- Bi₃FeO₇ in #4: r²SCAN+U incompressibility 102 GPa
- BaAg₄Ga₂ in #65: DFT-r2SCAN incompressibility 61 GPa